Simulation summary

r²SCAN+rVV10 run on TlBeF3 (P21/m) finished: calculated density = 5.88 g/cm3, formation energy with respect to competing phases = 23 meV/atom, atomisation energy per atom = 4.68 eV/atom
r²SCAN run on CeIr5 (F-43m) finished: calculated density = 18.10 g/cm3, atomisation energy per atom = 6.67 eV/atom, electronic density of states at the Fermi level N(EF) = 1.458 per eV per atom
r²SCAN run on MgAl2GeO6 (R3) finished: calculated density = 4.56 g/cm3, atomisation energy per atom = 5.77 eV/atom
GGA-PBE run on Zr2AgCd (Fm-3m) finished: calculated density = 7.90 g/cm3, formation energy with respect to competing phases = 121 meV/atom, atomisation energy per atom = 3.92 eV/atom, electronic density of states at the Fermi level N(EF) = 1.60 per eV per atom
r²SCAN run on KAgO2 (Cmcm) finished: calculated density = 3.97 g/cm3, formation energy with respect to competing phases = 8 meV/atom, atomisation energy per atom = 3.13 eV/atom
r²SCAN+rVV10 run on Hg5Te2Br12 (P1) finished: calculated density = 5.85 g/cm3, atomisation energy per atom = 1.85 eV/atom
r²SCAN+rVV10 run on Cs3InAs2 (Ibam) finished: calculated density = 4.66 g/cm3, atomisation energy per atom = 2.48 eV/atom
r²SCAN run on SrOs2Si2 (I4/mmm) finished: calculated density = 9.56 g/cm3, atomisation energy per atom = 6.00 eV/atom, electronic density of states at the Fermi level N(EF) = 0.43 per eV per atom
vdW-DF3-opt2 run on HoPd4Au3 (Pmmm) finished: calculated density = 14.61 g/cm3, electronic density of states at the Fermi level N(EF) = 0.324 per eV per atom
r²SCAN+rVV10 run on Li2Mg(CO3)2 (P-1) finished: calculated density = 2.60 g/cm3, formation energy with respect to competing phases = 13 meV/atom, atomisation energy per atom = 5.55 eV/atom
GGA-PBE run on DyIr4B4 (P42/n) finished: calculated density = 13.97 g/cm3, formation energy with respect to competing phases = -48 meV/atom, electronic density of states at the Fermi level N(EF) = 0.27 per eV per atom
r²SCAN run on Fe2Co5Al (I4/mmm) finished: calculated density = 7.90 g/cm3, atomisation energy per atom = 4.80 eV/atom, electronic density of states at the Fermi level N(EF) = 0.495 per eV per atom
r²SCAN run on B2 RuAl (Pm-3m) finished: calculated density = 8.02 g/cm3, formation energy with respect to competing phases = -74 meV/atom, atomisation energy per atom = 5.66 eV/atom, electronic density of states at the Fermi level N(EF) = 0.77 per eV per atom [measured: density 7.95 g/cm³ (B2)]
r²SCAN+rVV10 run on NiMn2VO6 (P1) finished: calculated density = 5.42 g/cm3, formation energy with respect to competing phases = 19 meV/atom, atomisation energy per atom = 5.49 eV/atom, electronic density of states at the Fermi level N(EF) = 0.09 per eV per atom
r²SCAN run on GdNiBi (F-43m) finished: calculated density = 10.32 g/cm3, formation energy with respect to competing phases = 4 meV/atom, atomisation energy per atom = 4.37 eV/atom
GGA-PBE run on Ce2SbP (R-3m) finished: calculated density = 6.38 g/cm3, formation energy with respect to competing phases = 29 meV/atom, atomisation energy per atom = 4.99 eV/atom, electronic density of states at the Fermi level N(EF) = 2.23 per eV per atom